First-principles data

Calculations on the reaction Co(CH3N(CH2)CH2CH2N(CH3)CH3)* → Co* + CH3N(CH2)CH2CH2N(CH3)CH3* on Al/Co-terminated CoAl(110) with r²SCAN+rVV10//rev-vdW-DF2 (remark: this method puts whole depositions too far uphill; the energy of spin polarization is rev-vdW-DF2's; the program warned about an electronic state; the slab's lower magnetic state isn't used) yield a ΔE_rxn (species adsorbed separately) of 0.73 eV.
With GGA-PBEsol, we obtain for perovskite SrTiO₃ with 1 V_Ti + 2 V_O per 4 f.u. (energetically preferred among sampled configurations, mechanically free, P1 structure) (remark: not checked against measurements) a lowest optical phonon frequency at q = 0 (17-atom cell, no non-analytic correction) of 64 cm⁻¹ and a maximum zone-center optical frequency ω_max for the 17-atom cell excluding LO-TO splitting of 833 cm⁻¹.
Calculations on the reaction Ir(Me-amd)* → Ir(CH3NC(CH2)NCH3)* + H* on Si-terminated IrSi(011) (axes b < a < c) (Me-amd: N,N'-dimethylacetamidinate) with rev-vdW-DF2 yield a d_TS(C-H), breaking bond of 1.78 Å, an absolute value of the transition-state imaginary frequency, frozen slab of 595 cm⁻¹, a transition-state net Bader charge of the adsorbate of -1.69 e and an E_ZPE(TS) − E_ZPE(IS) of -0.19 eV.
With HISS, we obtain for Si-site Ni in zinc-blende Si₀.₅Ge₀.₅ (ordered alloy, total magnetic moment 1 μB for q = +1 and 2 μB for q = 0) (remark: the same atoms are lower as another defect; the spin is unsure; such values missed their lab check) a vertical emission energy for radiative electron capture at charge state +1 of 1.15 eV and an optical ionization energy (vertical) for hole detrapping from charge +1 of 0.20 eV.
With GGA-PBEsol, we obtain for the rutile modification of TiO₂ ((001) epilayer with -0.5% biaxial strain, sp. gr. P42/mnm) (remark: not checked against measurements; its symmetry isn't settled) a lowest optical phonon frequency at q = 0 (24-atom cell, no non-analytic correction) of 16 cm⁻¹ and a maximum zone-center optical frequency ω_max for the 24-atom cell excluding LO-TO splitting of 803 cm⁻¹.
With r²SCAN, we obtain for interstitial O in amorphous In-Ga-Zn oxide (In:Ga:Zn = 5:1:3) (charge -2, as an oxide ion, with O bonded to Zn at 2.09 Å, Ga at 2.10 Å, In at 2.12 Å, In at 2.20 Å) (remark: a learned potential made the glass) a highest harmonic frequency from a partial Hessian of the defect atoms only of 554 cm⁻¹ and a net Bader charge of that oxygen atom of -1.31 e.
Calculations on a surface Zr atom (bonded to 6 O, and to N of the adsorbate; 1.5 Å below the adsorbate-free surface's top heavy atom) beside intact adsorbed SiMe3(NMe2) on (1̄11)-oriented monoclinic ZrO₂ after surface hydroxylation (4.5 × 10¹⁴ OH/cm² in bridging sites) (θ = 0.75 nm⁻²) with r²SCAN+rVV10 (remark: a bond of the surface opens) yield a shortest Zr-O bond distance of 2.04 Å, a distance from Zr to its farthest bonded O neighbor of 2.35 Å and a Zr–N bond length to the adsorbate of 2.65 Å.
With DFT-LDA, we obtain for Mg/Ti co-substituted wurtzite AlN with cation-site fractions of 16.7% Mg and 16.7% Ti ((0001) film, ε_xx = ε_yy = +3%, single SQS cell (Al₃₂Mg₈Ti₈N₄₈), single ferroelectric domain) (remark: not checked against measurements) a C11 of 296 GPa, a C12 of 127 GPa, a C13 of 129 GPa, a C33 of 119 GPa and a C44 of 117 GPa.